compound, system, method, remark, mean initial-state Hf 4f core-electron binding energy shift (ΔCEBE) induced by the defect on 2 atoms lying 3.3 Å from its centre [eV]
amorphous InGaZnO4 capped with amorphous HfO2, "interstitial H (charge +1; 3.3 Å into the amorphous HfO2 from the interface; nearest its centre are H at 0.0 Å, O at 1.0 Å and O at 2.2 Å) in a stack", PBEsol on HSE06 geometries, atoms' shifts narrowly missed their lab check; one small model of the interface, 0.12